Simulation summary

We ran SevenNet-l3i5 (machine-learned potential) on W₄MnFeB₄ (P4/m, tetragonal) and found that its average volume per atom is 10.6 Å³ per atom.
When RuCo (R3̄m, rhombohedral) is calculated with r²SCAN (remark: not the ground state), the DOS near EF (about ±0.2 eV) is 1.248 states/eV per atom, the mean carrier speed at the Fermi energy is 4.099 10⁵ m/s, the spin polarization around the Fermi energy is -11.77 % and the largest local magnetic moment (spin contribution) is 1.871 Bohr magnetons.